- bare Ru(0001), reaction Cu(hfac)2 → Cu(hfac)* + hfac* (Cu(hfac)2 = bis(hexafluoroacetylacetonato)copper), 1.57 nm² cell: r2SCAN+rVV10 (remark: not checked against measurements) ΔE_r for forming the adsorbed products from the non-interacting reactants -4.77 eV
- TiN(111) fully covered by F atoms sitting where the next N layer would be, reaction F* + MoOCl4 → Cl* + MoOFCl3, 0.93 nm² supercell: rev-vdW-DF2//r2SCAN+rVV10 (remark: not checked against measurements; a structure isn't fully relaxed; the product isn't quite the equation's) overall reaction energy, separated reactants to separated products (annealed surface) -0.20 eV
- amorphous HfO2 with 6.7 OH/nm², reaction O-H* + Hf(NMe2)4 → O-Hf(NMe2)3* + HNMe2 (Hf(NMe2)4 = tetrakis(dimethylamido)hafnium) at a full inhibitor layer of benzotriazole (bound by benzotriazole + OH* → C6H4N3* + H2O; 4.2 per nm²), 1.19 nm² supercell: r2SCAN+rVV10 (remark: not checked against measurements; a surface atom is drawn up, over an unknown barrier; one patch of a glass that a learned potential made) ΔE_r for forming the adsorbed products from the non-interacting reactants 1.32 eV, energy of the separated products relative to the separated reactants 1.45 eV
- Si(100)-(2×1):NH2,H (one pair per dimer, NH2 confined to one side of the dimer row), reaction Si-H* + Ru(tmm)(CO)3 → Si-Ru(CO)3(tmm·H)* (Ru(tmm)(CO)3 = tricarbonyl(trimethylenemethane)ruthenium), 1.18 nm² supercell: r2SCAN+rVV10 (remark: not checked against measurements) ΔE_r for forming the adsorbed products from the non-interacting reactants -0.55 eV